Simulation summary

| Compound | Functional | Nearest surface Rh distance from adsorbate C [Å] | Nearest surface Rh distance from adsorbate O [Å] | Largest C-C bond length inside the adsorbate [Å] | d(C–O) in the adsorbate [Å] |
|---|---|---|---|---|---|
| Rh(100) with adsorbed CHCHCCH(O)CH₂CH₂CCH | rev-vdW-DF2 | 2.01 | 2.08 | 1.56 | 1.44 |